1. hexagonal Laves phase CeOs2, (10-10) facet, 9.2 Å thick film: PBEsol electronic DOS in a window of about ±0.2 eV centered on the Fermi energy 2.138 states/eV per atom
2. intermetallic PrCu2Sn2 (P4/nmm, tetragonal), (100) facet, 4.4 Å thick film: PBEsol electronic DOS in a window of about ±0.2 eV centered on the Fermi energy 1.854 states/eV per atom, electron spin polarization in an energy window around E_F 70.84 %, maximum spin magnetic moment on a single atom 2.194 μB